First-principles data

We ran r²SCAN+rVV10 on KCeS₂ in R3̄m and found that its magnetic moment is 0.2 μB/atom.